DFT results

- Pb4 S1 Se2 Te1 [P2/m]: BEEF-vdW calculated E_gap 0.46 eV
- Ag2 Ru5 [I4/mmm], lattice fixed to that of Ag2Cu5: HSE06 density of states within about 0.2 eV of the Fermi energy 0.800 states/eV per atom
- CoAl3 [Cmcm]: SevenNet-0 (machine-learned potential) volume per atom 13.8 Å^3/atom
- monoclinic CaC2-III: LDA calculated Eg^dir 2.492 eV
- SnGeSi2O8 [P2/m]: LDA ΔHf -2.47 eV atom⁻¹
- NaTlCaS2 [C2/m]: PBEsol volume per atom 25.0 Å^3/atom
- Li2PdAl [F-43m]: rev-vdW-DF2 density of states within about 0.2 eV of the Fermi energy 0.373 states/eV per atom, Fermi velocity averaged over the Fermi surface 8.367 10⁵ m/s
- Al1 Ga1 N2 Y6 [Fm-3m]: TM volume per atom 21.3 Å^3/atom